## unsaturated bond on a Si atom bonded to three other Si atoms, close to the interface of Al2O3 on Si(001), 0.9 Å into the Si from interface 1, the upper (001) face of Si against Al2O3, total charge 0, reaction: Si• + HF → Si-F + H
r2SCAN+rVV10 results
remark: one path at one site in one model; the released atom ends up bonded, not free; not checked against measurements
final-state energy, E_FS, with the bare neutral dangling bond and HF in the gas phase as the energy zero: -0.44 eV
asymptotic reaction energy (separated reactants to separated products): 0.52 eV

## Sn(NMe2)4 adsorbed on fluorinated β-Ga2O3(010), with 2.9 terminal F and 8.7 bridging F per nm², not dissociated, surface concentration 0.73E14 cm-2
ωB97M-V//r2SCAN+rVV10 results
remark: not checked against measurements; the surface is metastable, as it has a lower form
E_ads (negative for stable adsorption): -3.90 eV

## one Si dopant at a first-layer Ru lattice site of the Ru(0001) slab
BEEF-vdW on rescaled rev-vdW-DF2 geometries results
remark: the same calculation in rev-vdW-DF2 missed its lab check on pure metals
substitution energy E_sub (Si on the Ru site, elemental solid reference states): -1.52 eV
E_seg (vs. equivalent site 4.2 Å deep, negative when this site is preferred): -1.15 eV

## MgO (Fm-3m), vacancy of O next to a vacancy of O, charge +1, spin 1/2, about D2h symmetry, nucleus: Mg with 5 O at 2.03 to 2.10 Å, with the most spin, mean of 4 alike
DD-PBE0 on HSE06 geometries results
e²qQ/h for ²⁵Mg: 4.80 MHz
atomic spin population (Voronoi partitioning): 0.099 electrons

## InGaZnO4 (amorphous, quench rate = 3 K/ps), O atom (bonded to 1 In, 1 Ga and 1 Zn; 3.18 Å from the defect) at an O vacancy (charge +2; the missing O was bonded to 3 In and 1 Zn; nearest metals In at 2.2 Å, In at 2.3 Å, In at 2.6 Å, Zn at 2.7 Å and Ga at 3.1 Å)
r2SCAN meta-GGA results
remark: such values missed their lab check; a learned potential made the glass
C_Q (e²qQ/h) of ¹⁷O: 4.34 MHz
EFG asymmetry parameter η: 0.33

## diamond-cubic germanium, lithium at an interstitial site (Li_i), minimum-energy configuration at every charge state
DD-r2SCAN results
diagonal component of the isotropic elastic dipole tensor, P_11 = P_22 = P_33 (charge state +1, E_F at VBM, positive for lattice expansion): 4.1 eV

## (101) surface of α-cristobalite SiO2 with 4.9 Q³ silanols/nm², gain peak (mostly the C-O stretch of CO bonded to Mo; the 4th highest in wavenumber of 4 such) in the infrared difference spectrum (after less before, reacting groups only, field normal to the surface, 20 cm-1 line width) of the step Mo(CO)6 → Mo(CO)5* + CO, supercell cross-section 1.6 nm²
r2SCAN+rVV10 results
remark: such values missed their lab check in r2SCAN+rVV10; the product may have lower forms
harmonic vibrational frequency: 1974 cm⁻¹

## clean TiN(100) surface, reaction Mo(C6H6)2 → C12H11Mo* + H* (by C-H scission, on the surface's metal atoms) at a full inhibitor layer of bis(dimethylamino)dimethylsilane (bound by SiMe2(NMe2)2 → SiC4H12N* + C2H6N*; 1.1 per nm²), surface cell area 1.78 nm², p = 10 Pa
transition-state theory on r2SCAN+rVV10 results
remark: not checked against measurements; from a constrained structure, not a true saddle; its electronic state is in doubt; with estimated vibrations
E_a(from adsorbed state, 250 °C) in the Arrhenius rate law: 1.81 eV
log10 of the frequency factor for reaction of the adsorbed molecule in s⁻¹ at 250 °C: 12.7
common logarithm of the forward reaction rate coefficient (per second, from the adsorbed state) at 250 °C: -4.7

## the gas-phase reaction TaF4(OiPr) → TaHF4 + Me2CO
transition-state theory on ωB97M-V results
remark: not checked against measurements; the saddle lies below the separated products
decadic logarithm of k∞ in s⁻¹ at a temperature of 200 °C: -5.4
decadic logarithm of k∞ in s⁻¹ at a temperature of 300 °C: -2.3
decadic logarithm of k∞ in s⁻¹ at a temperature of 400 °C: -0.1

## hydrogen interstitial defect in amorphous In-Ga-Zn oxide of metal composition In:Ga:Zn = 4:2:3
HISS results
remark: a learned potential made the glass; not checked against measurements; leaves out levels buried in the valence band; some of its traps are shallow in r2SCAN, and may ionise in a larger cell
standard deviation over sites of the filled Kohn-Sham defect level (charge -1, as a hydroxyl beside two trapped electrons): 0.57 eV

## amorphous oxide with a metal composition of In:Ga:Zn = 2:1:3, Zn atom (bonded to 5 O at 1.99 to 2.49 Å), quenched structure 1, no defects
r2SCAN with semicore states results
remark: such values missed their lab check; a learned potential made the glass
QCC C_Q for Zn-67: -20.4 MHz

## Pca2_1 Hf0.5Zr0.5O2:W with 12.5% W and 6.25% charge-compensating vacancies, both on the cation sublattice, zero external stress, one Zr14Hf12W4O64 SQS supercell, one domain, index 1 for the long axis and 3 for the polar axis, pointing along P relative to fluorite
r2SCAN meta-GGA results
remark: not checked against measurements; the polar phase is strongly distorted; uncertain, as one strain is very soft
piezoelectric strain constant d31: -11.0 pm/V
piezoelectric strain constant d32: 1.2 pm/V
piezoelectric strain constant d15: -16.0 pm/V
piezoelectric strain constant d24: 3.1 pm/V

## bare GaAs(110) following chlorine adsorption, 3.0 × 10¹⁴ cm⁻² Cl added, reaction HCl(g) → Cl(surface) + 1/2 H2(g), 1.35 nm^2 surface supercell
rev-vdW-DF2//r2SCAN+rVV10 results
remark: r2SCAN+rVV10 missed its lab check on metals; a rebuilt layer, which a real surface needn't reach
mean differential reaction energy over the range from zero to this coverage: -0.86 eV

## clean Mo(110), reaction Hf(NMe2)4 → Hf(NMe2)3* + NMe2* (Hf(NMe2)4 = tetrakis(dimethylamido)hafnium) at a full inhibitor layer of acetylacetone (enol) (bound by Hacac → C5H7O2* + ½ H2; 3.3 per nm²), less one molecule per cell,, simulation cell cross-section 1.54 nm²
rev-vdW-DF2//r2SCAN+rVV10 results
remark: not checked against measurements
energy change of reaction from isolated reactants to adsorbed products: -0.58 eV

## zinc blende gallium monophosphide (F-43m), tungsten substituting for gallium (W_Ga), q = -1, defect density 1×10²⁰ cm⁻³, without phonon-carrier scattering
r2SCAN + T-matrix and Boltzmann transport results
remark: this method missed its lab check on dopants that give free carriers; the defect's scattering is probably a little low
average inverse relaxation time for phonon-defect scattering at 0.5 THz: 0.027 ns⁻¹
average inverse relaxation time for phonon-defect scattering at 1 THz: 0.50 ns⁻¹
average inverse relaxation time for phonon-defect scattering at 1.5 THz: 3.4 ns⁻¹
average inverse relaxation time for phonon-defect scattering at 2 THz: 20 ns⁻¹
average inverse relaxation time for phonon-defect scattering at 3 THz: 53 ns⁻¹

## an interstitial O2 molecule in amorphous In-Zn oxide (In:Zn = 1:2), at a site beside a void where it rests at charge 0 as a triplet O2 molecule, with O bonded to In at 2.52 Å, In at 2.55 Å, and O bonded to Zn at 2.49 Å
HISS results
remark: a learned potential made the glass; not checked against measurements, and a related check on crystals missed; one site in one model
(0/-) charge transition level below the CBM: 1.30 eV

## HF-covered hydroxylated anatase TiO2(001) (terminal OH density 4.7 nm⁻², HF coverage 0.8 nm⁻²), reaction HF(g) → HF(surface, split or whole), 1.28 nm^2 surface supercell
r2SCAN+rVV10 results
remark: not checked against measurements; a rebuilt layer, which a real surface needn't reach
mean differential reaction energy over the range from zero to this coverage: -1.30 eV

## amorphous oxide with a metal composition of In:Ga:Zn = 1:3:2, Ga atom (bonded to 5 O at 1.85 to 2.07 Å), quenched structure 1, no defects
r2SCAN meta-GGA results
remark: such values missed their lab check; a learned potential made the glass
C_Q(⁷¹Ga): 11.8 MHz
EFG asymmetry parameter η: 0.32

## amorphous HfO2 surface with an OH density of 6.7 nm⁻², bis(ethylcyclopentadienyl)ruthenium adsorbed on a full inhibitor layer of aniline (bound by aniline + OH* → C6H6N* + H2O; 4.2 per nm²), less one molecule per cell,, surface cell area 1.19 nm², p = 10 Pa
transition-state theory on HSE06-D3(BJ)//r2SCAN+rVV10 results
remark: not checked against measurements; one patch of a glass that a learned potential made; with estimated vibrations
log₁₀ of the equilibrium fractional surface coverage of the undissociated molecule at 250 °C, reactions excluded: -6.9

## electron-impact fragmentation of TiCl2(OH)2 gas into the positive ion TiCl2(OH)⁺ and the negative ion OH⁻
PBE0-D3(BJ)//ωB97X-D3(BJ) results
remark: not checked against measurements
thermochemical onset at 0 K: 11.19 eV

## +1.5% biaxially strained Si(001)-2×1 with H termination, neutral Sn atom on Si's site, slab area 2.44 nm² per cell
r2SCAN+rVV10 results
remark: its k-points omit Γ, so the gap may be too wide
highest occupied level of the slab (with Sn in the fourth atomic layer (between the dimer rows), relative to vacuum): -5.00 eV
lowest unoccupied level of the slab (with Sn in the fourth atomic layer (between the dimer rows), relative to vacuum): -3.72 eV
highest occupied level of the slab (with Sn in the fourth atomic layer (under a dimer row), relative to vacuum): -5.01 eV
lowest unoccupied level of the slab (with Sn in the fourth atomic layer (under a dimer row), relative to vacuum): -3.73 eV

## V_O + N near the interface of a-SiO2 on a-InGaZnO4, distance from interface 1 into the amorphous InGaZnO4: 0.8 Å
TASK results
remark: one site in one model; the passivant doesn't stay bonded at the defect; includes a wider rearrangement of the stack; an unsure charge correction; its depth differs with its charge; the same calculation in HSE06 missed its lab check
thermodynamic charge-state transition energy (+4/+3) measured from the valence band top of amorphous InGaZnO4: 1.04 eV

## PF3 adsorbed on Rh(111) precovered with 6.0 O per nm², 1.01 nm² cell
rev-vdW-DF2 results
minimum bond length from adsorbed-species phosphorus to surface rhodium: 2.16 Å
intramolecular F–P bond length of the adsorbed species: 1.57 Å

## diamond cubic Si (Fd-3m), Ta on Si's site, charge +1, atom: Si with 3 Si at 2.42 Å and 1 Ta at 2.73 Å, 2.7 Å from the defect
r2SCAN ΔSCF results
remark: such values missed their lab check; one k-point can split like atoms by about 0.3 eV; the frozen core may make Si's shifts 10 to 20% too large
Si 2p BE shift vs. pristine crystal: 0.24 eV
Si 2p initial-state CLS vs. defect-free bulk: 0.35 eV
final-state term of the Si 2p CLS (referenced to the defect-free bulk): -0.11 eV

## wurtzite gallium mononitride (P6_3mc), germanium substituting for gallium paired with lithium substituting for gallium (Ge_Ga–Li_Ga), charge -1, Cs symmetry, local vibrational mode: the 5th highest of 8, mainly a stretch of N-Li, in a phonon gap
r2SCAN meta-GGA results
remark: its lab check passed, but had no case like this
harmonic frequency: 476 cm⁻¹
harmonic vibrational wavenumber after ⁷Li → ⁶Li substitution of the defect Li atom: 487 cm⁻¹
harmonic LVM frequency for ¹⁵N instead of ¹⁴N at one nitrogen located 2.08 Å from the defect lithium: 469 cm⁻¹

## Ga/Ta co-doped orthorhombic Pbcn HfO2 with 12.5% Ga and 12.5% Ta on the cation sites, fully relaxed, single Hf24Ga4Ta4O64 SQS
r2SCAN meta-GGA results
remark: not checked against measurements
ΔE relative to the polar Pca2_1 phase: -35.6 meV per formula unit

## one Cr atom on a perfect, vacancy-free 1H-MoTe2 ML sheet (freestanding)
HSE06+rVV10 on r2SCAN+rVV10 geometries results
remark: the same calculation in r2SCAN+rVV10 missed its lab check; the top is a crossing of two electronic states
transition-state energy relative to the isolated atom, for passage through the sheet: 0.29 eV

## hafnon (hafnium(IV) silicate), nitrogen substituting for oxygen paired with an oxygen monovacancy (N_O–V_O), charge 0, spin 1/2, about Cs symmetry, nucleus: Hf with 7 O at 2.04 to 2.23 Å, 3.71 Å from the atom with the most spin
r2SCAN on HSE06 geometries results
remark: this charge is never the stable one; the isotropic part lacks core polarization
Hf-177 isotropic HFCC: 46.1 MHz
axial part (A∥ − A_iso)/2 of the ¹⁷⁷Hf hyperfine tensor: 5.91 MHz

## wurtzite-structure AlN with an overall cation-site Sc fraction of 25% and the dopants filling adjacent cation layers along c in turn, Al36Sc12N48 cell at zero stress, uniform ferroelectric switching through the h-BN-like structure
r2SCAN+rVV10 results
remark: this method missed its lab check; real films switch at far lower fields
ideal coercive field from the steepest point of the switching energy profile, forward: 24.1 MV/cm
homogeneous-switching coercive field from the path's steepest slope, backward: 24.1 MV/cm

## hexagonal HfMo2 (P6_3/mmc), crystal structure from r2SCAN
r2SCAN + spin-orbit coupling results
average Fermi velocity: 4.94 ×10⁵ m/s

## chlorine substituting for oxygen in amorphous indium zinc oxide with In:Zn = 1:3, charge -1, as a chloride ion, with two electrons trapped near it, with Cl bonded to Zn at 2.36 Å, Zn at 2.43 Å, Zn at 2.50 Å, In at 2.81 Å
r2SCAN meta-GGA results
remark: a learned potential made the glass; in a larger cell the conduction band may take its electrons
highest defect-mode frequency in the harmonic, fixed-host approximation: 257 cm⁻¹
Bader charge of that Cl: -0.68 e

## free-standing (110) film of 16 cation layers cut from zinc blende (F-43m) AlN, pristine surface, indexed using lattice parameters 4.4, 4.4 and 4.4 Å
r2SCAN on r2SCAN+rVV10 geometries results
remark: not checked against measurements
surface energy (mean of both faces): 2.55 J m-2
E − E_bulk(wurtzite, P63mc): 315.5 meV per cation
energy of the crystal that it was cut from relative to the bulk wurtzite (P63mc) phase: 48.1 meV per cation
magnitude of the vacuum-level offset between the two faces: 0.01 eV